Simulation summary

[PBEsol on rescaled r2SCAN geometries] Cu [Fm-3m], Mg-B pair (Mg on Cu's site and interstitial B), 108-site supercell, 2.90 Å apart, sharing 3 host neighbours, B beside 6 Cu (remark: not checked against measurements; the lone B has another site of nearly the same energy): binding energy (positive for attraction) = 0.186 eV
[rev-vdW-DF2 on r2SCAN+rVV10 geometries] one Ca atom on free-standing monolayer h-BN with a single B vacancy whose 3 rim atoms are replaced by O (remark: the same calculation in r2SCAN+rVV10 missed its lab check): depth of the deepest binding site below the free-atom energy (positive if bound) = 0.68 eV, relative energy of the permeation transition state (reference: isolated atom) = 2.02 eV, energy at the most stable site relative to an adatom on the pristine sheet = -0.48 eV, transition-state energy for passing through the sheet, relative to an adatom on the pristine sheet = 2.23 eV
[RPBE on r2SCAN+rVV10 geometries] one Ag atom on free-standing monolayer 1H-WS2 with one W vacancy (remark: the same calculation in r2SCAN+rVV10 missed its lab check): depth of the deepest binding site below the free-atom energy (positive if bound) = 1.89 eV, relative energy of the permeation transition state (reference: isolated atom) = -1.87 eV, energy at the most stable site relative to an adatom on the pristine sheet = -1.85 eV, transition-state energy for passing through the sheet, relative to an adatom on the pristine sheet = -1.83 eV
[HSE06+rVV10 on r2SCAN+rVV10 geometries] Rh adatom on a free-standing 1T-PtSe₂ monolayer containing a single top-layer Se vacancy (remark: the same calculation in r2SCAN+rVV10 missed its lab check; a lower state that displaces an atom of the sheet isn't counted): depth of the deepest binding site below the free-atom energy (positive if bound) = 4.70 eV, energy at the most stable site relative to an adatom on the pristine sheet = -2.22 eV
[RPBE on r2SCAN+rVV10 geometries] one Zn atom on suspended single-layer 1H-MoSe₂ with two vertically aligned Se vacancies, one per face (remark: the same calculation in r2SCAN+rVV10 missed its lab check): depth of the deepest binding site below the free-atom energy (positive if bound) = -0.29 eV, relative energy of the permeation transition state (reference: isolated atom) = 2.85 eV, energy at the most stable site relative to an adatom on the pristine sheet = 0.15 eV, transition-state energy for passing through the sheet, relative to an adatom on the pristine sheet = 2.72 eV
[RPBE on r2SCAN+rVV10 geometries] Sb adatom on free-standing 1L 1H-MoSe₂ with a MoSe6 nanopore (one Mo and all six Se bonded to it absent) (remark: the same calculation in r2SCAN+rVV10 missed its lab check; the empty opening is metastable): depth of the deepest binding site below the free-atom energy (positive if bound) = 5.68 eV, energy at the most stable site relative to an adatom on the pristine sheet = -5.75 eV
[rev-vdW-DF2 on r2SCAN+rVV10 geometries] one Rh atom on suspended single-layer 1H-MoS₂ with two vertically aligned S vacancies, one per face (remark: the same calculation in r2SCAN+rVV10 missed its lab check): depth of the deepest binding site below the free-atom energy (positive if bound) = 4.88 eV, relative energy of the permeation transition state (reference: isolated atom) = -2.20 eV, energy at the most stable site relative to an adatom on the pristine sheet = -1.60 eV, transition-state energy for passing through the sheet, relative to an adatom on the pristine sheet = 1.08 eV
[RPBE on r2SCAN+rVV10 geometries] one Co atom on substrate-free graphene with a V6 hole (one C6 ring removed) and one F attached to each of its 6 rim atoms (remark: the same calculation in r2SCAN+rVV10 missed its lab check; a lower state that displaces an atom of the sheet isn't counted): depth of the deepest binding site below the free-atom energy (positive if bound) = 0.53 eV, energy at the most stable site relative to an adatom on the pristine sheet = -0.39 eV
[rev-vdW-DF2 on r2SCAN+rVV10 geometries] one Na atom on free-standing graphene with a divacancy whose 4 rim atoms are replaced by N and O in turn (remark: the same calculation in r2SCAN+rVV10 missed its lab check): depth of the deepest binding site below the free-atom energy (positive if bound) = 2.44 eV, relative energy of the permeation transition state (reference: isolated atom) = -1.32 eV, energy at the most stable site relative to an adatom on the pristine sheet = -1.73 eV, transition-state energy for passing through the sheet, relative to an adatom on the pristine sheet = -0.61 eV
[r2SCAN+rVV10 on rev-vdW-DF2 geometries] Cr single atom on a free-standing 1H-TaS₂ monolayer with a single O-for-S substitution in the top S layer (remark: this method missed its lab check; noisy, as this method makes the sheet falsely magnetic): depth of the deepest binding site below the free-atom energy (positive if bound) = 3.36 eV, relative energy of the permeation transition state (reference: isolated atom) = -0.17 eV, energy at the most stable site relative to an adatom on the pristine sheet = -0.29 eV, transition-state energy for passing through the sheet, relative to an adatom on the pristine sheet = 2.90 eV
[HSE06+rVV10 on r2SCAN+rVV10 geometries] one Nb atom on free-standing monolayer GaS with one S vacancy in the upper face (remark: the same calculation in r2SCAN+rVV10 missed its lab check; the atom pulls one of the sheet's from its place): depth of the deepest binding site below the free-atom energy (positive if bound) = 5.46 eV, relative energy of the permeation transition state (reference: isolated atom) = -2.31 eV, energy at the most stable site relative to an adatom on the pristine sheet = -4.09 eV, transition-state energy for passing through the sheet, relative to an adatom on the pristine sheet = -0.94 eV
[RPBE on r2SCAN+rVV10 geometries] one Al atom on free-standing monolayer 1H-MoS2 with a 21.8° tilt boundary of pentagons and heptagons, with S-S bonds (remark: the same calculation in r2SCAN+rVV10 missed its lab check): depth of the deepest binding site below the free-atom energy (positive if bound) = 3.22 eV, energy at the most stable site relative to an adatom on the pristine sheet = -2.22 eV